Ge1 Hf1 S8 Zr2 (space group P-42m), V_S[0] center (4-fold site), vs. pure elements, 24 atoms/cell | PET-OMat-S (machine-learned potential) | formation energy E_f 1.05 eV
pyrite-type palladium diantimonide | GGA-PBE (remark: doubtful: it includes the strain energy of another functional's geometry) | heat of formation -0.32 eV per atom
Li2CdSnGe2 (space group R3m), (11-20) surface, 6.7 Å film | GGA-PBEsol | surface energy 0.61 J m-2
Mo1 S4 W1 (space group P-3m1), V_Mo[0] center, vs. pure elements, 48 atoms/cell | r2SCAN+rVV10 (remark: doubtful: it includes the strain energy of another functional's geometry) | formation energy E_f 7.09 eV
Ag1 Pt1 (space group P4/mmm) | GGA-PBE | density 15.21 g cm⁻³ | average nearest-neighbor distance 2.790 angstrom | mean separation ⟨d⟩ between platinum and its 12 closest neighbors 2.863 angstrom | mean separation ⟨d⟩ between silver and its 12 closest neighbors 2.863 angstrom
Ga3PAsSb (space group P3m1), (11-20) surface, 4.1 Å film | PBEsol+D3 | ionization potential (IP) 5.11 eV
Ge1 Pd2 Si1 (space group Pmc21), (010) surface plane, 6.3 Å thick film | MACE-MPA-0 (machine-learned potential) | surface energy 1.39 J m-2
CuPt-type InAlP2, Ge_P center (next to 1 Al and 3 In), biaxial ε∥ = -2.4% in (0001) ({111} in cubic indices), 12.5% Ge | GGA-PBEsol | lattice parameter a 3.913 angstrom | cell parameter along the c axis 20.32 angstrom | ⟨d⟩ from the doped site to its 4 NNs 2.502 angstrom | per-atom volume change ΔV/V0 1.881 %
Ga1 In1 N2 (space group R-3m), (11-20) surface plane, 4.7 Å thick film | GGA-PBEsol | surface energy 1.83 J m-2
titanium diselenide, Hf_Ti center in a sheet, Hf doping level: 25% | r²SCAN | work function φ 5.44 eV
TaC, (110) film, about 8 Å thick | optB86b-vdW | work function φ 4.26 eV
K2 Nb1 O6 Sb1 (space group Amm2), N_O center (next to 2 Nb), N doping level: 8.33% | PBE0 | total spin moment ms of the cell 1.002 μB | largest on-site spin moment 0.592 μB
Ge3 S4 Se4 Si1 (space group P1) | LDA | E_mix (ref. GeSSe and SiSSe, both Pc) -9.025 meV atom⁻¹
Ge1 N2 O1 Si1 (space group Cm), (010) surface plane, 9.0 Å thick film | HSE03 | E_vac − E_CBM 4.47 eV
Na2ZnGeO4 (space group C2/m), (010) surface, 7.6 Å film | HSE06@PBE | ionization potential (IP) 5.73 eV
titanium monoselenide (space group Pnma), (001) surface plane, 6.3 Å thick film | GGA-PBE | DOS near EF (about ±0.2 eV) 0.964 states/eV per atom
lanthanum tantalate (space group Cmc21), P_O center (site 1 of 4), P doping level: 6.25% | HSE06 (remark: doubtful) | computed largest energy gap near the Fermi level 1.629 eV
Ge (space group R-3m), Ga substituting for Ge, under +1.6% of biaxial strain in the (111) plane, 6.25% Ga | GGA-PBE | lattice parameter a 4.141 angstrom | cell parameter along the c axis 9.937 angstrom | ⟨d⟩ from the doped site to its 4 NNs 2.492 angstrom | per-atom volume change ΔV/V0 0.088 %
Bi1 Cu1 O1 Te1 (space group P4/nmm), (100) surface plane, 8.0 Å thick film | LDA (remark: doubtful: the gap is so narrow that the bands may be crossed or inverted) | computed direct gap Eg,dir 0.205 eV
half-Heusler ZrCoSb | GGA-PBE | atomic volume 18.9 Å³/atom
HfN (space group P63/mmc), (10-10) surface, 5.4 Å film | GGA-PBEsol (remark: doubtful) | work function φ 3.87 eV; vs expt.: HfN (Fm-3m): work function = 3.7 eV
Ga3As2Sb (space group P3m1), (11-20) surface, 6.2 Å film | HSEsol | ionization potential (IP) 5.32 eV
β-MnO2 (space group P42/mnm), (001) surface, 7.1 Å film | PW91 (remark: not the ground state) | DOS near EF (about ±0.2 eV) 0.519 states/eV per atom | spin polarisation near the Fermi level 41.89 % | largest on-site spin moment 2.639 μB
θ-Al2Cu (space group I4/mcm), (100) surface plane, 12.0 Å thick film | r2SCAN+rVV10 (remark: doubtful: it includes the strain energy of another functional's geometry) | surface energy 1.66 J m-2